Simulation summary

Compound	Space group	Functional	Result
CaYPd5Si2	P4/mmm	DFT (r2SCAN)	resistivity times mean free path along worst axis 16.7 ×10⁻¹⁶ Ω m²
KO8P2W	P21/c, monoclinic	r²SCAN+U	effective density of valence states at 300 K 5.4e+20 per cm³; distance to the next valence band of its spin 0.00 eV; distance to the valence top of the other spin 1.88 eV
B5CaNaO9	P21/c, monoclinic	DFT (r2SCAN)	quadrupole coupling size (Ca) 3.42 MHz; highest NQR line (Ca) 0.729 MHz
Au2PdSr6	Pnnm, orthorhombic	DFT (r2SCAN)	mean Bader basin volume (Sr) 32.4 Å³; mean Bader basin volume (Pd) 54.8 Å³; mean Bader basin volume (Au) 60.1 Å³
MnAl(HPO4)2(OH)·6H2O	P-1	r²SCAN+U+rVV10	calculated band gap 4.18 eV
Au4Ba3Sr	Im-3m, cubic	DFT (r2SCAN)	unscreened plasma energy of free electrons 5.15 eV; lowest plasmon 2.71 eV; width of clear window above plasmon 0.00 eV; plasmonic quality −ε1/ε2 at 633 nm 0.46; sunlight absorbed by an opaque piece 45 %; daylight through a 10 nm film 56 %
C2NbTi	P4/mmm, tetragonal	DFT (r2SCAN)	reflectance (450 nm) 43 %; reflectance (550 nm) 36 %; reflectance (633 nm) 35 %; reflectance (650 nm) 34 %
Cu2S4SiSr	I-42m, tetragonal	r²SCAN shifted to the HSE06 gap	calculated onset above band gap 0.69 eV; onset of direct absorption at 10 per μm 3.67 eV; direct absorption at 589 nm 0.00 per μm; efficiency of an ideal solar cell 0.5 μm thick by direct absorption 2.5 %